DFT results

Crystal, System, Theory, Remark, Quadrupole coupling C_Q of ¹⁷O [MHz]
non-crystalline InGaZnO4, "O atom (bonded to 1 Ga and 2 Zn; to 1 In, 1 Ga and 2 Zn without the defect; 3.21 Å from the defect) at an O vacancy holding one H (charge -1; as H on metal; the missing O was bonded to 3 In and 1 Zn; nearest metals Zn at 1.5 Å, Zn at 1.7 Å, Zn at 1.8 Å, Zn at 2.4 Å and Zn at 3.2 Å)", LAK on r²SCAN geometries, "such values missed their lab check; a learned potential made the glass; metals trap two of the electrons, and in HSE06 such forms are almost never as stable as charge +1; includes a lasting rearrangement of the glass", -3.83